Calculated properties

Formula, Case, Theory, Remark, Result
amorphous In-Ga-Zn-O (In:Ga:Zn = 1:4:1), "Zn atom (bonded to 4 O at 1.94 to 2.06 Å), non-defective cell, melt-quench realization 7", r²SCAN, such values missed their lab check; a learned potential made the glass, electric quadrupole interaction constant C_Q(⁶⁷Zn) -22.4 MHz; electric field gradient asymmetry parameter 0.48
amorphous gallium zinc oxide with an atomic Ga:Zn ratio of 2:1, "Zn atom (bonded to 5 O at 1.97 to 2.23 Å), non-defective cell, melt-quench realization 3", HSE06 on r2SCAN geometries, such values missed their lab check; a learned potential made the glass, electric quadrupole interaction constant C_Q(⁶⁷Zn) -13.2 MHz
amorphous In-Ga-Zn-O (In:Ga:Zn = 2:1:3), "Zn atom (bonded to 4 O at 1.92 to 2.03 Å), non-defective cell, melt-quench realization 5", r²SCAN, such values missed their lab check; a learned potential made the glass, electric quadrupole interaction constant C_Q(⁶⁷Zn) 23.6 MHz; electric field gradient asymmetry parameter 0.23
amorphous indium zinc oxide with an atomic In:Zn ratio of 2:1, "Zn atom (bonded to 5 O at 1.97 to 2.24 Å), non-defective cell, melt-quench realization 7", HSE06 on r2SCAN geometries, such values missed their lab check; a learned potential made the glass, electric quadrupole interaction constant C_Q(⁶⁷Zn) -9.1 MHz
amorphous indium zinc oxide with an atomic In:Zn ratio of 1:5, "Zn atom (bonded to 5 O at 2.05 to 2.19 Å), non-defective cell, melt-quench realization 4", HSE06 on r2SCAN geometries, such values missed their lab check; a learned potential made the glass, electric quadrupole interaction constant C_Q(⁶⁷Zn) 9.0 MHz
amorphous gallium zinc oxide with an atomic Ga:Zn ratio of 1:1, "Zn atom (bonded to 5 O at 1.93 to 2.28 Å), non-defective cell, melt-quench realization 5", r²SCAN, such values missed their lab check; a learned potential made the glass, electric quadrupole interaction constant C_Q(⁶⁷Zn) 20.1 MHz; electric field gradient asymmetry parameter 0.51
amorphous In-Ga-Zn oxide (In:Ga:Zn = 1:3:6), "Zn atom (bonded to 4 O; 3.62 Å from the defect) at interstitial H (charge -1; as a hydroxyl; nearest metals Zn at 2.6 Å, Zn at 2.7 Å, Zn at 2.9 Å, Ga at 3.0 Å and In at 3.2 Å)", r²SCAN, "such values missed their lab check; a learned potential made the glass; it may ionize in a larger cell; metals trap two of the electrons, and in HSE06 such forms are almost never as stable as charge +1", electric quadrupole interaction constant C_Q(⁶⁷Zn) 10.7 MHz; electric field gradient asymmetry parameter 0.44
amorphous indium zinc oxide with an atomic In:Zn ratio of 1:3, "Zn atom (bonded to 4 O; 2.64 Å from the defect) at an O vacancy (charge 0; the missing O was bonded to 2 In and 1 Zn; nearest metals In at 2.0 Å, In at 2.1 Å, Zn at 2.6 Å, Zn at 2.8 Å and Zn at 3.4 Å)", r²SCAN, such values missed their lab check; a learned potential made the glass; it may ionize in a larger cell, electric quadrupole interaction constant C_Q(⁶⁷Zn) 32.1 MHz; electric field gradient asymmetry parameter 0.21
amorphous In-Ga-Zn-O (In:Ga:Zn = 5:1:6), "Zn atom (bonded to 4 O; 3.77 Å from the defect) at an O vacancy (charge 0; the missing O was bonded to 2 In and 1 Ga; nearest metals In at 1.6 Å, Ga at 1.7 Å, In at 2.4 Å, Zn at 3.3 Å and In at 3.6 Å)", r²SCAN, such values missed their lab check; a learned potential made the glass; it may ionize in a larger cell, electric quadrupole interaction constant C_Q(⁶⁷Zn) -22.2 MHz; electric field gradient asymmetry parameter 0.41
amorphous In-Ga-Zn-O (In:Ga:Zn = 5:1:3), "Zn atom (bonded to 5 O; to 4 O without the defect; 3.79 Å from the defect) at an O vacancy holding one H (charge -1; as H on metal; the missing O was bonded to 2 In and 2 Zn; nearest metals In at 1.7 Å, In at 2.0 Å, Zn at 2.3 Å, Zn at 2.9 Å and Ga at 3.6 Å)", LAK on r2SCAN geometries, "such values missed their lab check; a learned potential made the glass; it may ionize in a larger cell; metals trap two of the electrons, and in HSE06 such forms are almost never as stable as charge +1", electric quadrupole interaction constant C_Q(⁶⁷Zn) -17.1 MHz
amorphous In-Ga-Zn-O (In:Ga:Zn = 1:2:1), "Zn atom (bonded to 5 O; 2.80 Å from the defect) at interstitial H (charge +1; as a hydroxyl; nearest metals Ga at 2.4 Å, Ga at 2.8 Å, Ga at 2.8 Å, Zn at 2.8 Å and Ga at 2.9 Å)", LAK on r2SCAN geometries, "such values missed their lab check; a learned potential made the glass; includes a lasting rearrangement of the glass; the sign means little, as η is near 1", electric quadrupole interaction constant C_Q(⁶⁷Zn) 7.5 MHz
amorphous Ga-Zn oxide (Ga:Zn = 1:5), "Zn atom (bonded to 4 O at 1.93 to 2.15 Å), defect-free, quenched sample 4", r²SCAN, such values missed their lab check; a learned potential made the glass, electric quadrupole interaction constant C_Q(⁶⁷Zn) -20.6 MHz; electric field gradient asymmetry parameter 0.51
amorphous In-Ga-Zn oxide (In:Ga:Zn = 2:1:1), "Zn atom (bonded to 4 O; to 5 O without the defect; 3.19 Å from the defect) at interstitial H (charge -1; as H on metal; nearest metals In at 1.8 Å, In at 1.9 Å, Zn at 2.7 Å, Zn at 3.0 Å and In at 3.2 Å)", HSE06 on r2SCAN geometries, such values missed their lab check; a learned potential made the glass; usually not the lowest form at this charge, electric quadrupole interaction constant C_Q(⁶⁷Zn) 30.5 MHz
amorphous In-Ga-Zn-O (In:Ga:Zn = 4:1:1), "Zn atom (bonded to 4 O at 1.94 to 2.05 Å), non-defective cell, melt-quench realization 7", HSE06 on r2SCAN geometries, such values missed their lab check; a learned potential made the glass, electric quadrupole interaction constant C_Q(⁶⁷Zn) 15.5 MHz
amorphous Ga-Zn oxide (Ga:Zn = 1:2), "Zn atom (bonded to 4 O; 3.35 Å from the defect) at an O vacancy holding one H (charge -1; as H on metal; the missing O was bonded to 1 Ga and 2 Zn; nearest metals Zn at 1.4 Å, Ga at 1.6 Å, Zn at 2.3 Å, Zn at 3.2 Å and Zn at 3.3 Å)", r²SCAN, "such values missed their lab check; a learned potential made the glass; metals trap two of the electrons, and in HSE06 such forms are almost never as stable as charge +1", electric quadrupole interaction constant C_Q(⁶⁷Zn) 31.8 MHz; electric field gradient asymmetry parameter 0.64
amorphous In-Ga-Zn-O (In:Ga:Zn = 1:1:4), "Zn atom (bonded to 4 O; 3.23 Å from the defect) at interstitial H (charge -1; as a hydroxyl; nearest metals Ga at 2.4 Å, Ga at 2.6 Å, Ga at 2.6 Å, Zn at 2.7 Å and Zn at 2.8 Å)", LAK on r2SCAN geometries, "such values missed their lab check; a learned potential made the glass; it may ionize in a larger cell; metals trap two of the electrons, and in HSE06 such forms are almost never as stable as charge +1; includes a lasting rearrangement of the glass", electric quadrupole interaction constant C_Q(⁶⁷Zn) -8.6 MHz
amorphous In-Ga-Zn-O (In:Ga:Zn = 2:1:2), "Zn atom (bonded to 5 O; to 4 O without the defect; 3.80 Å from the defect) at an O vacancy (charge +2; the missing O was bonded to 3 In; nearest metals In at 2.3 Å, In at 2.4 Å, In at 2.5 Å, Zn at 3.2 Å and In at 3.4 Å)", r²SCAN, such values missed their lab check; a learned potential made the glass; includes a lasting rearrangement of the glass, electric quadrupole interaction constant C_Q(⁶⁷Zn) 20.5 MHz; electric field gradient asymmetry parameter 0.41
amorphous indium zinc oxide with an atomic In:Zn ratio of 5:1, "Zn atom (bonded to 5 O; to 4 O without the defect; 2.60 Å from the defect) at an O vacancy (charge +2; the missing O was bonded to 2 In and 1 Zn; nearest metals Zn at 2.1 Å, In at 2.5 Å, In at 2.5 Å, Zn at 2.6 Å and In at 3.4 Å)", r²SCAN, such values missed their lab check; a learned potential made the glass, electric quadrupole interaction constant C_Q(⁶⁷Zn) -16.0 MHz; electric field gradient asymmetry parameter 0.50
amorphous In-Ga-Zn oxide (In:Ga:Zn = 3:1:1), "Zn atom (bonded to 4 O at 1.93 to 2.09 Å), defect-free, quenched sample 8", r²SCAN, such values missed their lab check; a learned potential made the glass, electric quadrupole interaction constant C_Q(⁶⁷Zn) 29.7 MHz; electric field gradient asymmetry parameter 0.60
amorphous indium zinc oxide with an atomic In:Zn ratio of 1:1, "Zn atom (bonded to 4 O; to 5 O without the defect; 2.46 Å from the defect) at an O vacancy (charge +2; the missing O was bonded to 2 In and 2 Zn; nearest metals In at 2.2 Å, Zn at 2.3 Å, Zn at 2.5 Å, In at 2.7 Å and Zn at 2.9 Å)", LAK on r2SCAN geometries, such values missed their lab check; a learned potential made the glass; includes a lasting rearrangement of the glass, electric quadrupole interaction constant C_Q(⁶⁷Zn) 41.6 MHz
low-density amorphous structure of InGaZnO4 at 5.24 grams per cubic centimetre, "Zn atom (bonded to 3 O and 1 H; to 4 O without the defect; 1.82 Å from the defect) at an O vacancy holding two H (charge 0; as two H on metals; the missing O was bonded to 1 In, 1 Ga and 1 Zn; nearest metals Ga at 1.7 Å, Zn at 2.0 Å, In at 2.6 Å, Zn at 3.0 Å and In at 3.6 Å)", HSE06 on r2SCAN geometries, such values missed their lab check; a learned potential made the glass; includes a lasting rearrangement of the glass, electric quadrupole interaction constant C_Q(⁶⁷Zn) 29.0 MHz
amorphous indium zinc oxide with an atomic In:Zn ratio of 1:2, "Zn atom (bonded to 4 O; 2.87 Å from the defect) at interstitial H (charge -1; as H on metal; nearest metals Zn at 1.8 Å, In at 2.0 Å, In at 2.1 Å, Zn at 2.9 Å and Zn at 2.9 Å)", HSE06 on r2SCAN geometries, such values missed their lab check; a learned potential made the glass; usually not the lowest form at this charge; includes a lasting rearrangement of the glass, electric quadrupole interaction constant C_Q(⁶⁷Zn) 5.9 MHz
amorphous In-Ga-Zn-O (In:Ga:Zn = 1:3:2), "Zn atom (bonded to 4 O; 2.57 Å from the defect) at interstitial H (charge +1; as a hydroxyl; nearest metals Ga at 2.4 Å, Zn at 2.6 Å, Ga at 2.7 Å, Ga at 2.9 Å and Zn at 3.0 Å)", LAK on r2SCAN geometries, such values missed their lab check; a learned potential made the glass, electric quadrupole interaction constant C_Q(⁶⁷Zn) 17.1 MHz